Calculated properties

compound, symmetry, case, method, remark, result, experimental value
ordered Mg0.5Zn0.5S0.25Se0.5Te0.25, "P-42_1m, No. 113", 2:2 superlattice, PBE, -, average electron effective mass 0.15 mₑ, -
Sc4AlGaN6, "Pmmn, No. 59", 2:2 superlattice, PET-MAD-S 1.6+D3(BJ) (machine-learned potential), -, mean atomic volume 10.4 Å^3/atom, -
ordered Na0.5Li0.5Ta0.5Nb0.5O3, "R3, No. 146", 1:1 superlattice, MS2, doubtful: it includes the strain energy of another functional's geometry, heat of formation -2.73 eV/atom, -
Ga3SbPAs, Pm, 2 + 2 superlattice, PET-OMat-S (machine-learned potential), -, heat of formation -0.26 eV/atom, -
TaTiB4, P6/mmm, 1 + 1 superlattice, PBE, -, electronic DOS in a window of about ±0.4 eV centered on the Fermi energy 0.230 states/eV per atom, -
MgCu2-type CaAl2, -, -, PET-OMat-S (machine-learned potential), -, heat of formation -0.33 eV/atom, formation enthalpy -100 kJ/mol
Cr2Se2Te, -, 2D sheet, rev-vdW-DF2, -, maximum spin magnetic moment on a single atom 2.993 μB, -
Ba2AgAuBi2, "P-6m2, No. 187", 1:1 superlattice, PBE, -, density ρ 8.100 g/cm^3; average nearest-neighbor distance 3.163 Å; unit-cell parameter a 4.992 Å; unit-cell parameter c 9.474 Å; Ag–neighbour distance averaged over the 3 closest atoms 2.882 Å; Au–neighbour distance averaged over the 3 closest atoms 2.882 Å, -
MnP-type PdSi, Pnma, -, PBE, doubtful: it includes the strain energy of another functional's geometry, heat of formation -0.51 eV/atom, formation enthalpy -57.7 kJ/mol (298 K)
ZrSi2CGe2, Imm2, -, PBEsol, -, mean atomic volume 18.5 Å^3/atom, -
CaPbSn2F4I4, P4mm, 2 + 2 superlattice, LDA, doubtful: it includes the strain energy of another functional's geometry, heat of formation -2.01 eV/atom, -
hafnium ditelluride, -, "2D sheet, 2L, parallel, top-layer Te over bottom-layer Hf", PBE+D3(BJ), -, E_vac − EF 4.73 eV, -